Computed values

crystal & space group & case & method & remark & calculated band-gap energy [eV] & measured \\
\hline
Cd3ICl5 & - & 2D slab & HSE06@PBE & - & 4.69 & - \\
trigonal In2AlAs3 & P-3m1, #164 & - & DFT (PBE) & - & 0.00 & - \\
15R-SiC & R3m, #160 & +1.5% biaxial strain parallel to (0001), zero out-of-plane strain & GFN1-xTB (tight binding) & - & 2.31 & unstrained SiC (15R, R3m): band gap 3.0 eV (indirect) \\
monoclinic CaCH2O3Cl & C2/m, #12 & +2% (001) biaxial strain & DFT (r2SCAN) & - & 4.06 & - \\
trigonal PbCdS2 & P3m1, #156 & - & revPBE & - & 1.37 & - \\
orthorhombic Mg6SiSnGe & Imm2, #44 & - & HSEsol & doubtful: the step to a band edge, which was taken from another method's bands, may not hold here & 0.49 & - \\
WIrO4 & Cmmm & -0.8% uniaxial strain along [010] & PW91 & - & 0.00 & - \\
cubic CaTiO3 & - & - & GW (G₀W₀@PBE) & - & 3.42 & CaTiO3 (perovskite, Pnma): band gap 3.5 eV (approximate) \\
rhombohedral Zr3Si3N8 & R3, #146 & +2.4% (0001) biaxial strain & HSE06@PBE & - & 3.77 & - \\
CdZnS2 & P-4m2 & +2% uniaxial strain along [110], other dimensions held & DFT (LDA) & - & 1.28 & - \\
half-Heusler TiCoSb & F-43m, #216 & under 2 GPa & DFT (PBEsol) & - & 1.12 & - \\
ScTiN2 & Pmmn & - & DFT (r2SCAN) & - & 0.00 & - \\